Simulation summary

Cu(BF4)F (space group P-1)
functional: r2SCAN+U+rVV10
net magnetic moment: 0.00 μB per atom

In2GaSiS3 (space group P-3m1)
functional: r2SCAN with independent particles and HSE06's gap, at long wavelengths
long-wave birefringence by independent particles: 0.107
long-wave refractive index by independent particles: 2.68